* TiSbO3Cl (space group C2/m): r2SCAN+rVV10 mean atomic volume 15.5 Å³ per atom